crystal; space group; theory; bulk elastic modulus [GPa]
Cr₂AsN; Pmmn; r2SCAN; 152
Sc8Ru2Al; Imm2; r2SCAN; 83
Fe₈Hf₃Mg; R3m; r2SCAN; 133
Bi₂Sn₄Sb; R3̄m; r2SCAN+rVV10; 47